Computed values

Within r2SCAN+rVV10 shifted to the HSE06 gap, monoclinic K$_{3}$AlTe$_{3}$ (P2$_{1}$/c, monoclinic) is found to have an optical absorption edge at 1 μm⁻¹ (direct transitions only) of 3.33 eV, a calculated optical absorption onset relative to E$_{g}$ of 0.36 eV, an optical absorption edge at 10 μm⁻¹ (direct transitions only) of 3.72 eV, an α$_{dir}$(589 nm) of 0.00 per μm and an ideal solar cell efficiency for a 0.5 μm thick absorber with direct absorption only of 2.0 %.

Within r2SCAN shifted to the HSE06 gap, Rb2Al2V2O9 (P-1) is found to have an optical absorption edge at 1 μm⁻¹ (direct transitions only) of 5.16 eV, a calculated optical absorption onset relative to E$_{g}$ of 0.02 eV, an optical absorption edge at 10 μm⁻¹ (direct transitions only) of 5.39 eV, an α$_{dir}$(589 nm) of 0.00 per μm and an ideal solar cell efficiency for a 0.5 μm thick absorber with direct absorption only of 0.0 %.